R-3m PtCoO2(01-12) on Pnma YF3(010) / r2SCAN+rVV10 / shortest interatomic distance across the interface 1.89 Å / interfacial dipole -0.0337 eV
fcc Al(111) on top of orthorhombic Sr2Si(010) / r2SCAN+rVV10 / shortest interatomic distance across the interface 2.45 Å / interfacial dipole 1.40 eV
Fm-3m Pt(111) on Pcca BiGaO3(010) / r2SCAN+rVV10 / shortest interatomic distance across the interface 2.68 Å / interfacial dipole 1.61 eV
orthorhombic IrGe(011) on top of trigonal SiO2(10-10) / r2SCAN+rVV10 / shortest interatomic distance across the interface 1.78 Å
fcc Au(111) on top of orthorhombic YCuS2(001) / r2SCAN+rVV10 / shortest interatomic distance across the interface 2.55 Å / interfacial dipole 0.699 eV
Fm-3m Ag(100) on Fm-3m BaO(100) / r2SCAN+rVV10 / shortest interatomic distance across the interface 2.80 Å / interfacial dipole 1.99 eV
tetragonal CrO2(100) on top of rock-salt MgO(100) / r2SCAN+rVV10 / shortest interatomic distance across the interface 1.99 Å / interfacial dipole 1.51 eV
fcc Al(100) on top of β-Lu2Si2O7(110) / r2SCAN+rVV10 / shortest interatomic distance across the interface 1.89 Å / interfacial dipole 1.29 eV
I4/mcm Zr2Ni(101) on Pm-3m K3OI(100) / r2SCAN+rVV10 / shortest interatomic distance across the interface 1.94 Å / interfacial dipole 2.93 eV
fcc Ag(100) on top of rock-salt PbPo(100) / r2SCAN+rVV10 / shortest interatomic distance across the interface 2.88 Å / interfacial dipole 0.247 eV
orthorhombic TiSi(001) on top of hexagonal LiO(10-10) / r2SCAN+rVV10 / shortest interatomic distance across the interface 1.78 Å / interfacial dipole 1.14 eV
tetragonal TiAlN2(001) [rock salt (100)] on top of wolframite InNbO4(110) / r2SCAN+rVV10 / shortest interatomic distance across the interface 1.90 Å / interfacial dipole -2.67 eV
fcc Al(111) on top of monoclinic Zn2V2O7(110) / r2SCAN+rVV10 / shortest interatomic distance across the interface 1.80 Å / interfacial dipole -1.00 eV
trigonal Sb2Te(0001) on top of tetragonal FeGa3(111) / r2SCAN+rVV10 / shortest interatomic distance across the interface 2.47 Å / interfacial dipole 0.600 eV
hexagonal Mg(0001) on top of cubic ScPtSb(100), coincidence cell 3 / r2SCAN+rVV10 / shortest interatomic distance across the interface 2.54 Å / interfacial dipole -0.200 eV
hexagonal AuSn(10-11) on top of orthorhombic La4O4Se3(010) / r2SCAN+rVV10 / shortest interatomic distance across the interface 2.52 Å / interfacial dipole 1.53 eV
orthorhombic Pd2B(110) on top of monoclinic PrCuS2(001) / r2SCAN+rVV10 / shortest interatomic distance across the interface 1.92 Å / interfacial dipole -0.0923 eV
cubic MgAg(100) on top of orthorhombic Sr3As4(110) / r2SCAN+rVV10 / shortest interatomic distance across the interface 2.63 Å / interfacial dipole 1.60 eV
Fm-3m CaSe(100) on Fd-3m C(110), fit 2 / r2SCAN+rVV10 / shortest interatomic distance across the interface 2.06 Å
cubic LaRu2(110) on top of trigonal Si3N4(10-10) / r2SCAN+rVV10 / shortest interatomic distance across the interface 2.08 Å / interfacial dipole -2.15 eV
fcc Al(111) on top of orthorhombic Na2PtO2(011) / r2SCAN+rVV10 / shortest interatomic distance across the interface 1.84 Å / interfacial dipole 2.21 eV
Fm-3m Li2O(111) on P3221 SiO2(10-10) / r2SCAN+rVV10 / shortest interatomic distance across the interface 1.61 Å
tetragonal TiAl3(101) on top of wurtz-stannite Cu2HgSiS4(010) / r2SCAN+rVV10 / shortest interatomic distance across the interface 2.33 Å / interfacial dipole -0.273 eV
cubic C(100) on top of tetragonal SrWO4(001) / r2SCAN+rVV10 / shortest interatomic distance across the interface 1.24 Å